First-principles data

compound & symmetry & system & method & remark & result \\
\hline
hexagonal LaY2In6 & #191 & neutral yttrium self-interstitial (Y(i)), periodic cell with 27 atoms & r²SCAN & - & density of states within about 0.4 eV of the Fermi level 0.496 states/eV per atom \\
HfZrZn4 & - & slab model of the (100) surface, t_film ≈ 8 Å, surface ∥ parent {11-20}_hex, Cd replacing the outermost Zn & r²SCAN & - & work function 4.7 eV \\
L10 AuCu & - & - & r²SCAN & - & density of states within about 0.4 eV of the Fermi level 0.282 states/eV per atom \\
hexagonal perovskite BaNiO3 & - & substitutional rhodium impurity at the nickel site (Rh(Ni)), 1 of 6 replaced & PBEsol+SOC & doubtful: the moment doesn't fit the electron count, so bands are partly filled on this k-mesh & net spin moment of the cell 0.551 μB; largest spin moment on one atom 0.368 μB; largest orbital moment on one atom, in size 0.100 μB \\
TiNiAl6 & C2/m & (010) surface, 3.9 Å film & PET-OMat-S (machine-learned potential) & - & surface energy 1.3 J/m2 \\
monoclinic Y4AsPSe2 & #10 & neutral missing phosphorus atom (V(P)), periodic cell with 32 atoms & rev-vdW-DF2 & - & density of states within about 0.4 eV of the Fermi level 0.386 states/eV per atom \\
Ba3LaTi4O12 & P4/mmm & neutral O vacancy (site 1 of 3), 40-atom cell & HISS & - & density of states within about 0.4 eV of the Fermi level 0.179 states/eV per atom \\
tetragonal NbMn4P2 & #136 & (100) facet, 6.7 Å thick film & PBEsol & doubtful & surface energy 2.6 J/m2 \\
trigonal Sn2PtSe6 & #162 & two-dimensional (2D) nanosheet, 1 monolayer & optB88-vdW & - & electron affinity 4.8 eV \\
La4InTe3 & I4/mmm & Zn substituting for In, 1 in 4 & HISS & - & density of states within about 0.4 eV of the Fermi level 0.356 states/eV per atom \\
monoclinic Ge5S2Se2Te & #8 & neutral tellurium antisite on the selenium site (Te(Se)) (site 2 of 2), 30-site supercell, all Δμ = 0 relative to the elemental phases & PBEsol & - & defect formation energy 0.4 eV \\
monoclinic YCuSi3 & #10 & (100) facet, 7.9 Å thick film & r²SCAN & - & mean distance to the nearest neighbour 2.433 Å; distance between the film's outermost nuclei 7.423 Å; shortest distance between two atoms 2.294 Å \\
orthorhombic Na3H2I & #71 & (100) facet, 8.6 Å thick film & TASK & doubtful: the result may have an error that comes from the set-up or the analysis & calculated smallest direct gap 5.014 eV \\
tetragonal MgPtIn & #107 & (100) facet, 5.2 Å thick film & r²SCAN+SOC & - & density of states within about 0.2 eV of the Fermi level 0.395 states/eV per atom \\
orthorhombic La2Pt5Zn5 & #47 & substitutional silver impurity at the platinum site (Ag(Pt)) (next to 6 Zn), 1 of 10 replaced & r²SCAN & - & density of states within about 0.4 eV of the Fermi level 0.456 states/eV per atom \\
orthorhombic Cu2O3 & #43 & substitutional zinc impurity at the copper site (Zn(Cu)), 1 of 12 replaced & vdW-DF2 & doubtful: it includes the strain energy of another functional's geometry & substitution energy -1.2 eV \\